Formula	System	Theory	Remark	min E_seg vs. interstitial solute in bulk Cu (E_seg < 0: segregation favored) [eV]
C at the Σ13 (431)[1̄11] STGB in fcc Cu	1 solute atom per 0.98 nm²	PBEsol	the same calculation in r2SCAN missed its lab check	-0.87